Task: estimate the r2SCAN ΔSCF on r2SCAN+rVV10 geometries result for an In atom (bonded to 3 I, and to 3 O of the surface) of intact adsorbed InI3 on hydroxylated α-Al₂O₃(0001) surface with 15.3 bridging OH groups per nm² (coverage 0.73 per nm²) (remark: not checked against measurements).
Answer: In 3d5/2 CLS relative to In coordinated to 3 I in an isolated InI₃ molecule -3.23 eV, initial-state part of BE(In 3d5/2) − BE(3d5/2 of In bonded to 3 I in InI₃ gas) -2.50 eV and final-state contribution to the In 3d5/2 core-level shift relative to In bonded to 3 I in gas-phase InI₃ -0.73 eV